DFT results

* half-Heusler MgNiBi, (111) top surface, current along [10-1], single crystal with fully diffuse surfaces: r2SCAN + a Boltzmann size-effect model (remark: not checked against measurements; its bulk resistivity comes from a calculation that missed its lab check) 295 K resistivity of a square nanowire, 5 nm × 5 nm cross-section 34.1 μΩ-cm, 295 K resistivity of a square nanowire, 10 nm × 10 nm cross-section 21.7 μΩ-cm, 295 K resistivity of a square nanowire, 20 nm × 20 nm cross-section 15.5 μΩ-cm
* polar orthorhombic (Pca21) HfO2 with C on 6.25% of the cation sites, stress-free, one quasi-random Hf30C2O64 cell: HSE06 (remark: not checked against measurements) theoretical energy gap (counting any defect levels) 5.70 eV